Calculated properties

half-Heusler MgPtSb
functional: r²SCAN+rVV10
E_form: -0.76 eV/atom

CaH4Pt (space group C2/c)
functional: r²SCAN
E_form: -0.58 eV/atom